Calculated properties

Q: What does an independent-particle absorption spectrum with spin-orbit coupling (r2SCAN, with HSE06's shift) give for Bi12TiO20 in I23 (gap: HSE06, wavelength: 589, thickness: 500)?
A: The theoretical height of the onset of absorption above the band gap with spin-orbit coupling is 0.28 eV, the refractive index at 589 nm with spin-orbit coupling is 2.50 and the birefringence at 589 nm with spin-orbit coupling is 0.000.

Q: What does an independent-particle absorption spectrum with spin-orbit coupling (r2SCAN, with HSE06's shift) give for LiMg$_6$Ga$_2$AlTe$_9$ in #8 (gap: HSE06, wavelength: 589, thickness: 500)?
A: The theoretical height of the onset of absorption above the band gap with spin-orbit coupling is 0.25 eV, the refractive index at 589 nm with spin-orbit coupling is 2.59 and the birefringence at 589 nm with spin-orbit coupling is 0.123.

Task: estimate the an independent-particle absorption spectrum with spin-orbit coupling (r2SCAN, with HSE06's shift) result for Na$_{16}$In$_4$GeTe$_{12}$ in #197 (gap: HSE06, wavelength: 248, thickness: 500).
Answer: theoretical height of the onset of absorption above the band gap with spin-orbit coupling 0.04 eV, refractive index at 248 nm with spin-orbit coupling 2.55 and birefringence at 248 nm with spin-orbit coupling 0.000